Calculated properties

Formula; Space group; System; Functional; Result
Ag2MnTeO6; R3, no. 146; at 300 K; r2SCAN+U; "lattice contribution to the thermal conductivity parallel to a 2.7 W/(m·K); lattice thermal conductivity along the b axis 2.7 W/(m·K); LTC along the c-axis 1.0 W/(m·K)"
Sr2AlNbO6; Fm-3m; at 600 K; r2SCAN meta-GGA; "lattice thermal conductivity κL 4.2 W/(m·K); lattice contribution to thermal conductivity in the isotopically pure limit 4.2 W/(m·K); phonon thermal conductivity for a grain size of 100 nm 4.0 W/(m·K); lattice thermal diffusivity (D_lat) 1.3 mm²/s; heat-capacity-weighted anharmonic phonon linewidth as a percentage of frequency 5.3; cubic anharmonic force as a percentage of the harmonic force at classical thermal displacements 17"
Ba3SrZn2W2O12; R3m, no. 160; at 300 K; r2SCAN meta-GGA; "lattice thermal conductivity κL 1.9 W/(m·K); lattice contribution to thermal conductivity in the isotopically pure limit 1.9 W/(m·K); phonon thermal conductivity for a grain size of 100 nm 1.8 W/(m·K); lattice thermal diffusivity (D_lat) 0.75 mm²/s; heat-capacity-weighted anharmonic phonon linewidth as a percentage of frequency 4.8"
VSbO5; C2/c, no. 15; at 300 K; r2SCAN meta-GGA; "lattice thermal conductivity κL 5.2 W/(m·K); lattice contribution to thermal conductivity in the isotopically pure limit 5.2 W/(m·K); phonon thermal conductivity for a grain size of 100 nm 4.2 W/(m·K); lattice thermal diffusivity (D_lat) 2.5 mm²/s; heat-capacity-weighted anharmonic phonon linewidth as a percentage of frequency 2.2"
MgH2Se2O8; P21/c, no. 14; at 300 K; r2SCAN meta-GGA; "lattice contribution to the thermal conductivity parallel to a 2.8 W/(m·K); lattice thermal conductivity along the b axis 2.7 W/(m·K); LTC along the c-axis 1.9 W/(m·K)"
NASICON-type SrZr4(PO4)6; -; at 300 K; r2SCAN meta-GGA; "lattice contribution to the thermal conductivity parallel to a 1.2 W/(m·K); lattice thermal conductivity along the b axis 1.2 W/(m·K); LTC along the c-axis 1.2 W/(m·K)"
RbZn2(BO3)Br2; R32, no. 155; at 300 K; r2SCAN meta-GGA; "lattice contribution to the thermal conductivity parallel to a 1.3 W/(m·K); lattice thermal conductivity along the b axis 1.3 W/(m·K); LTC along the c-axis 0.74 W/(m·K)"
Tl3PO4 (thallium(I) phosphate); P63, no. 173; at 300 K; r2SCAN meta-GGA; "lattice thermal conductivity κL 0.78 W/(m·K); lattice contribution to thermal conductivity in the isotopically pure limit 0.78 W/(m·K); phonon thermal conductivity for a grain size of 100 nm 0.65 W/(m·K); lattice thermal diffusivity (D_lat) 0.48 mm²/s; heat-capacity-weighted anharmonic phonon linewidth as a percentage of frequency 4.4"